Task: estimate the DFT-r2SCAN result for P(Si) in alpha-quartz silica (total spin moment of 0 μB in the +1 charge state and 1 μB in the 0 charge state) (remark: one charge is never the lowest (negative U); such values missed their lab check).
Answer: E_rel (q = +1, from the q = 0 geometry) 3.62 eV, Huang–Rhys factor on the q = +1 potential energy surface, starting from the q = 0 structure 85, effective mode energy in charge state +1, one-dimensional +1/0 configuration coordinate 40 meV, effective mode energy in charge state 0, one-dimensional +1/0 configuration coordinate 42 meV and emission bandwidth at 0 K for hole capture by a center of charge 0 0.82 eV

Q: What does DFT-r2SCAN give for an O atom (bonded to 1 In, 1 Ga and 2 Zn; 2.87 Å from the defect) at an O vacancy holding one H (charge -1; as H on metal; the missing O was bonded to 1 In, 1 Ga and 2 Zn; nearest metals Ga at 1.9 Å, Zn at 2.1 Å, In at 2.3 Å, Ga at 2.4 Å and Zn at 2.5 Å) in InGaZnO4 quenched into the amorphous state at 270 K ps⁻¹ (remark: such values missed their lab check; a learned potential made the glass; metals trap two of the electrons, and in HSE06 such forms are almost never as stable as charge +1)?
A: The ¹⁷O quadrupole coupling constant (C_Q) is -3.40 MHz and the EFG asymmetry parameter η is 0.31.